DFT results

Compound & System & Method & Remark & Result \\
\hline
amorphous Ga2O3 & O atom (bonded to 3 Ga; 2.68 Å from the defect) at interstitial H (charge +1; as a hydroxyl; nearest metals Ga at 2.4 Å, Ga at 2.5 Å, Ga at 2.7 Å, Ga at 3.1 Å and Ga at 3.3 Å) & r2SCAN meta-GGA & such values missed their lab check; a learned potential made the glass; includes a lasting rearrangement of the glass & ¹⁷O quadrupole coupling C_Q (eQV_zz/h) 5.94 MHz; EFG asymmetry parameter η 0.70 \\
low-density a-InGaZnO4 model with ρ = 5.24 g·cm⁻³ & O atom (bonded to 1 In and 2 Ga at 1.85 to 2.11 Å), no defects, quench #8 & r2SCAN with semicore states & such values missed their lab check; a learned potential made the glass & ¹⁷O quadrupole coupling C_Q (eQV_zz/h) 5.83 MHz \\
amorphous InGaZnO_x (In/Ga/Zn molar ratio 4/2/3) & O atom (bonded to 2 In and 2 Zn; 2.89 Å from the defect) at interstitial H (charge -1; as H on metal; nearest metals In at 1.8 Å, Ga at 2.3 Å, Ga at 2.7 Å, Zn at 2.8 Å and Zn at 3.0 Å) & LAK on r2SCAN geometries & such values missed their lab check; a learned potential made the glass; usually not the lowest form at this charge & ¹⁷O quadrupole coupling C_Q (eQV_zz/h) 2.71 MHz \\
amorphous InGaZnO_x (In/Ga/Zn molar ratio 2/2/1) & O atom (bonded to 4 In at 2.07 to 2.32 Å), no defects, quench #7 & HSE06 on r2SCAN geometries & such values missed their lab check; a learned potential made the glass & ¹⁷O quadrupole coupling C_Q (eQV_zz/h) 1.57 MHz \\
amorphous In-Zn-O with In:Zn = 1:1 & O atom (bonded to 3 In and 1 Zn; 3.06 Å from the defect) at an O vacancy (charge 0; the missing O was bonded to 2 In and 1 Zn; nearest metals In at 1.7 Å, Zn at 2.0 Å, In at 2.2 Å, In at 3.1 Å and Zn at 3.8 Å) & r2SCAN meta-GGA & such values missed their lab check; a learned potential made the glass & ¹⁷O quadrupole coupling C_Q (eQV_zz/h) 1.89 MHz; EFG asymmetry parameter η 0.17 \\
amorphous In-Ga oxide (In:Ga = 3:1) & O atom (bonded to 3 In; 3.07 Å from the defect) at an O vacancy holding one H (charge -1; as H on metal; the missing O was bonded to 2 In and 1 Ga; nearest metals In at 2.0 Å, In at 2.0 Å, In at 3.4 Å, In at 3.4 Å and In at 3.5 Å) & LAK on r2SCAN geometries & such values missed their lab check; a learned potential made the glass; metals trap two of the electrons, and in HSE06 such forms are almost never as stable as charge +1 & ¹⁷O quadrupole coupling C_Q (eQV_zz/h) 5.07 MHz \\
amorphous Ga-Zn oxide (Ga:Zn = 5:1) & O atom (bonded to 2 Ga and 1 Zn at 1.82 to 2.05 Å) (the higher in coupling of 2 such), defect-free, quenched sample 2 & r2SCAN meta-GGA & such values missed their lab check; a learned potential made the glass & ¹⁷O quadrupole coupling C_Q (eQV_zz/h) 6.06 MHz; EFG asymmetry parameter η 0.67 \\
amorphous InGaZnO_x (In/Ga/Zn molar ratio 5/1/3) & O atom (bonded to 1 In, 1 Ga and 2 Zn; 3.75 Å from the defect) at interstitial H (charge -1; as a hydroxyl; nearest metals Ga at 2.4 Å, Ga at 2.6 Å, Zn at 2.6 Å, In at 2.7 Å and In at 2.8 Å) & HSE06 on r2SCAN geometries & such values missed their lab check; a learned potential made the glass; it may ionize in a larger cell; metals trap two of the electrons, and in HSE06 such forms are almost never as stable as charge +1; includes a lasting rearrangement of the glass & ¹⁷O quadrupole coupling C_Q (eQV_zz/h) -2.59 MHz \\
amorphous InGaZnO_x (In/Ga/Zn molar ratio 2/1/1) & O atom (bonded to 2 In, 1 Ga and 1 Zn at 1.94 to 2.23 Å), no defects, quench #4 & LAK on r2SCAN geometries & such values missed their lab check; a learned potential made the glass & ¹⁷O quadrupole coupling C_Q (eQV_zz/h) 1.89 MHz \\
amorphous Ga-Zn-O with Ga:Zn = 2:1 & O atom (bonded to 2 Ga and 1 Zn; 3.79 Å from the defect) at an O vacancy holding one H (charge -1; as H on metal; the missing O was bonded to 2 Ga and 1 Zn; nearest metals Ga at 1.4 Å, Zn at 1.5 Å, Ga at 2.1 Å, Zn at 3.1 Å and Ga at 3.3 Å) & HSE06 on r2SCAN geometries & such values missed their lab check; a learned potential made the glass; metals trap two of the electrons, and in HSE06 such forms are almost never as stable as charge +1 & ¹⁷O quadrupole coupling C_Q (eQV_zz/h) 3.41 MHz \\
amorphous In-Zn oxide (In:Zn = 1:5) & O atom (bonded to 2 In and 1 Zn; 3.44 Å from the defect) at an O vacancy holding one H (charge -1; as H on metal; the missing O was bonded to 3 In; nearest metals In at 2.1 Å, In at 2.1 Å, In at 2.3 Å, In at 3.5 Å and Zn at 3.5 Å) & LAK on r2SCAN geometries & such values missed their lab check; a learned potential made the glass; it may ionize in a larger cell; metals trap two of the electrons, and in HSE06 such forms are almost never as stable as charge +1 & ¹⁷O quadrupole coupling C_Q (eQV_zz/h) 4.87 MHz \\
amorphous In-Zn-O with In:Zn = 1:2 & O atom (bonded to 2 In and 2 Zn at 1.98 to 2.52 Å), no defects, quench #1 & r2SCAN meta-GGA & such values missed their lab check; a learned potential made the glass & ¹⁷O quadrupole coupling C_Q (eQV_zz/h) 2.93 MHz; EFG asymmetry parameter η 0.25 \\
amorphous In-Zn-O with In:Zn = 2:1 & O atom (bonded to 2 In and 1 Zn; 3.27 Å from the defect) at an O vacancy (charge +2; the missing O was bonded to 3 In; nearest metals In at 2.1 Å, In at 2.6 Å, In at 3.4 Å, In at 3.5 Å and In at 3.5 Å) & r2SCAN meta-GGA & such values missed their lab check; a learned potential made the glass & ¹⁷O quadrupole coupling C_Q (eQV_zz/h) 5.02 MHz; EFG asymmetry parameter η 0.56 \\
amorphous InGaZnO_x (In/Ga/Zn molar ratio 1/3/2) & O atom (bonded to 2 Ga and 1 Zn at 1.81 to 2.02 Å), no defects, quench #7 & r2SCAN meta-GGA & such values missed their lab check; a learned potential made the glass & ¹⁷O quadrupole coupling C_Q (eQV_zz/h) 3.65 MHz; EFG asymmetry parameter η 0.89 \\
amorphous InGaZnO_x (In/Ga/Zn molar ratio 1/4/1) & O atom (bonded to 1 In and 2 Ga at 1.83 to 2.14 Å) (the 2nd highest in coupling of 3 such), no defects, quench #2 & HSE06 on r2SCAN geometries & such values missed their lab check; a learned potential made the glass & ¹⁷O quadrupole coupling C_Q (eQV_zz/h) 6.43 MHz \\
amorphous InGaZnO_x (In/Ga/Zn molar ratio 1/3/6) & O atom (bonded to 1 In, 1 Ga and 1 Zn; 3.29 Å from the defect) at an O vacancy (charge +2; the missing O was bonded to 1 In and 2 Zn; nearest metals In at 2.3 Å, Zn at 2.6 Å, Zn at 2.9 Å, Zn at 2.9 Å and Zn at 3.1 Å) & LAK on r2SCAN geometries & such values missed their lab check; a learned potential made the glass & ¹⁷O quadrupole coupling C_Q (eQV_zz/h) 5.20 MHz \\